First-principles data

DFT (r2SCAN) predicts that an In atom (bonded to 6 O; 3.35 Å from the defect) at an O vacancy holding one H (charge -1; as H on metal; the missing O was bonded to 2 In, 1 Ga and 1 Zn; nearest metals Zn at 1.6 Å, Ga at 2.2 Å, In at 2.4 Å, Ga at 3.1 Å and In at 3.3 Å) in amorphous InGaZnO4 (remark: such values missed their lab check, which had only other elements; a learned potential made the glass; metals trap two of the electrons, and in HSE06 such forms are almost never as stable as charge +1) has a quadrupole coupling C_Q of ¹¹⁵In of -232 MHz and a field-gradient asymmetry η of 0.50.